According to HSE06+D3(BJ), Zr3SOSe3Te in Cm (remark: doubtful: it includes the strain energy of another functional's geometry) has a formation energy referenced to the Cm phases of Zr3S2Se3Te and Zr3O2Se3Te of -0.985 meV/atom.